DFT results

PBEsol gives a neutral titanium-on-hafnium antisite (Ti_{Hf}) in HfN3TiZr (Imm2) (relative to the pure elements, supercell of 30 atoms) a formation energy E_f of 0.09 eV.
rev-vdW-DF2 gives a neutral vacant tellurium site (Va_{Te}) (next to 6 Ge) in Ge2SbTe5Y (P3m1) (relative to the pure elements, supercell of 36 atoms) a formation energy E_f of 2.52 eV.
LDA gives a neutral tantalum-on-titanium antisite (Ta_{Ti}) in Si4Ta2TiW (Pmm2) (relative to the pure elements, supercell of 32 atoms) (remark: doubtful: it includes the strain energy of another functional's geometry) a formation energy E_f of 0.46 eV.
PBEsol predicts that a neutral nitrogen-on-carbon antisite (N_{C}) (site 1 of 2) in C3NTi4 (R-3m) (relative to the pure elements, supercell of 32 atoms) (remark: doubtful: it includes the strain energy of another functional's geometry) has a formation energy E_f of -2.05 eV.
AM05 predicts that a neutral vacant oxygen site (Va_{O}) (4-fold site) in o-hafnia (Pca2_1) (supercell size: 24 atoms, chemical potential limit: O-rich) (remark: doubtful: it includes the strain energy of another functional's geometry) has a formation energy E_f of 6.35 eV.
SevenNet-0 (machine-learned potential) predicts that a neutral vacant nitrogen site (Va_{N}) (next to 3 Si) in ordered Ge0.5Si2.5N4 (I-4) (relative to the pure elements, supercell of 28 atoms) has a formation energy E_f of 5.04 eV.
r²SCAN predicts that a neutral Pd-on-Pb antisite in Pd6ZnPb (P4/mmm) (32-atom cell, from the pure elements) has a formation energy E_f of 1.03 eV.
PET-OMat-S (machine-learned potential) predicts that the neutral phosphorus self-interstitial (P_{i}) in ordered GaP0.75As0.25 (P-4m2) (relative to the pure elements, supercell of 32 atoms) has a formation energy E_f of 3.12 eV.
MACE-MPA-0 (machine-learned potential) gives a neutral vacant technetium site (Va_{Tc}) in O6ReTc (P4/mmm) (relative to the pure elements, supercell of 32 atoms) a formation energy E_f of 9.34 eV.
PBEsol predicts that a neutral vacant oxygen site (Va_{O}) (site 4 of 4) in GeMg4O8Si (P3m1) (relative to the pure elements, supercell of 28 atoms) (remark: doubtful) has a formation energy E_f of 4.28 eV.
PBEsol gives a neutral aluminum-on-indium antisite (Al_{In}) in ordered In0.5Al0.5Sb (P-4m2) (relative to the pure elements, supercell of 32 atoms) (remark: doubtful) a formation energy E_f of -0.08 eV.
PET-OMAD-S (machine-learned potential) gives neutral hydrogen at an interstitial site (H_{i}) in hexagonal close-packed rhenium (relative to the pure elements, supercell of 48 atoms) a formation energy E_f of 0.07 eV.
r²SCAN gives a neutral vacant tantalum site (Va_{Ta}) in C3NbTaTi (I4mm) (relative to the pure elements, supercell of 30 atoms) a formation energy E_f of 5.38 eV.
PET-OMat-S (machine-learned potential) predicts that a neutral yttrium-on-scandium antisite (Y_{Sc}) in YScO3 (yttrium scandate) (R3c) (relative to the pure elements, supercell of 30 atoms) has a formation energy E_f of 0.23 eV.
PET-OMat-S+D3(BJ) (machine-learned potential) gives a neutral vacant silicon site (Va_{Si}) (site 4 of 4) in GeN4Si2 (Pm) (relative to the pure elements, supercell of 28 atoms) a formation energy E_f of 11.40 eV.
MACE-MPA-0 (machine-learned potential) predicts that a neutral vacant magnesium site (Va_{Mg}) (site 3 of 3) in ordered Mg0.375Zn0.625O (Pm) (relative to the pure elements, supercell of 32 atoms) has a formation energy E_f of 6.73 eV.